Simulation summary

According to DFT (r2SCAN), Ca2MgZn7 in P-4m2 has a ΔE_f of -0.23 eV atom⁻¹.